Calculated properties

crystal	symmetry	case	functional	result
AlScBa2S5	Cmc21	-	r²SCAN+rVV10 shifted to the HSE06 gap	refractive index at long wavelengths 2.26; electronic permittivity 5.12; refractive index at 589 nm 2.37; birefringence at long wavelengths 0.050; birefringence at 589 nm 0.062; Abbe number 16
RbUCl6	R-3m	-	r²SCAN+U	nearest neighbours (U–Cl) 2.53 Å; nearest neighbours (Rb–Cl) 3.68 Å
Zr13Co2	P-1	-	DFT-r2SCAN	energy of formation 0.0 eV per atom
CaIrAl5	P4/mmm	193Ir Mössbauer spectrum	DFT-r2SCAN	isomer shift against Ir metal (Ir) 0.81 mm/s